Computed values

H2O adsorbed on Ru(0001) precovered with 1.9 chd per nm², 1.59 nm² cell, chd: 1,3-cyclohexadiene / r²SCAN+rVV10//rev-vdW-DF2 (remark: the same calculation in rev-vdW-DF2 missed its lab check on clean surfaces) / E_ad (negative = bound) -0.64 eV